DFT results

* amorphous InGaZnO4 (cooled at 270 K/ps), O atom (bonded to 3 In and 1 Zn; 2.43 Å from the defect) at an O vacancy holding two H (charge 0; as two H on metals; the missing O was bonded to 1 In, 1 Ga and 2 Zn; nearest metals Ga at 1.9 Å, Zn at 2.1 Å, Zn at 3.1 Å, In at 3.3 Å and In at 3.4 Å): LAK on r2SCAN geometries (remark: such values missed their lab check; a learned potential made the glass; includes a lasting rearrangement of the glass) quadrupole coupling C_Q of ¹⁷O -2.32 MHz